r²SCAN predicts that Ru2Rh (P-6m2) has a cell volume per atom of 13.6 Å³ per atom.

HISS+SOC predicts that orthorhombic BeZn₃Se₂Te₂ (Pmm2) (under an applied pressure of 1.5 GPa) has a calculated E_g of 2.61 eV.

PET-OMAD-S (machine-learned potential) predicts that orthorhombic ordered In₀.₈Al₀.₂P₀.₈Sb₀.₂ (Imm2) (uniaxial strain ε = +0.75% along [010]) (remark: without LO-TO splitting) has a highest-frequency Γ mode without LO–TO splitting of 386 cm⁻¹.

HSE06 gives orthorhombic HfIrCoIn (Imm2) an electronic density of states near the Fermi level (within about 0.4 eV) of 0.281 states/eV per atom, a DOS spin polarization near E_F of 58.42 % and a maximum local spin moment of 1.662 μB.

PET-OMat-S (machine-learned potential) gives InAl2NP2 (Imm2) (remark: without LO-TO splitting) a highest-frequency Γ mode without LO–TO splitting of 693 cm⁻¹.

vdW-DF3-opt1 predicts that cubic Laves phase LaPt₂ (remark: without LO-TO splitting) has a highest-frequency Γ mode without LO–TO splitting of 205 cm⁻¹.

HISS predicts that tetragonal ZrCrN (P4/nmm) has a lowest ω_opt(Γ) (< 0 if imaginary) of 102.1 cm⁻¹.

PET-OMAD-S (machine-learned potential) predicts that rhombohedral ZnLaAg₂ (R3̄m) has a cell volume per atom of 22.1 Å³ per atom.